Q: What does r²SCAN+D4 give for a (0001)-oriented surface of BiGeTe$_3$ [P$\bar{3}$1m]?
A: The γ$_{surf}$ is 0.11 J m-2.

Task: estimate the r2SCAN result for the (0001) surface of Gd2SiI2 [P-3m1].
Answer: γ$_{surf}$ 0.02 J m-2

Task: estimate the r²SCAN+rVV10 result for a (101)-oriented surface of lanthanum rhenium oxide La$_2$ReO$_5$ [I4/m].
Answer: γ$_{surf}$ 1.16 J m-2

Task: estimate the r²SCAN+rVV10 result for a (121)-oriented surface of Ga$_4$SnSb$_2$Se [I$\bar{4}$].
Answer: γ$_{surf}$ 0.68 J m-2

Task: estimate the r²SCAN+rVV10 result for a (001)-oriented surface of C$_6$O$_3$N$_6$ [P2$_1$].
Answer: γ$_{surf}$ 0.14 J m-2

Task: estimate the r2SCAN result for the (21-30) surface of RbScO2 [P63/mmc].
Answer: γ$_{surf}$ 0.73 J m-2

Q: What does r2SCAN give for a (120)-oriented surface of ordered Hf$_{0.5}$Zr$_{1.5}$N [Amm2]?
A: The γ$_{surf}$ is 2.07 J m-2.

Q: What does r2SCAN give for a (112)-oriented surface of tetragonal strontium tungsten oxide?
A: The γ$_{surf}$ is 0.63 J m-2.

Q: What does r²SCAN+rVV10 give for a (001)-oriented surface of ScSbTe [Pnma]?
A: The γ$_{surf}$ is 0.67 J m-2.

Q: What does r2SCAN give for a (10$\bar{1}$2)-oriented surface of zirconium titanium nitride ZrTi$_2$N [P6$_3$/mmc]?
A: The γ$_{surf}$ is 1.93 J m-2.

Q: What does r2SCAN give for a (100)-oriented surface of trirutile Ta$_2$VO$_6$?
A: The γ$_{surf}$ is 1.42 J m-2.

Task: estimate the r²SCAN+rVV10 result for a (01$\bar{1}$8)-oriented surface of 3R-indium(II) selenide (remark: may be polar).
Answer: γ$_{surf}$ 0.54 J m-2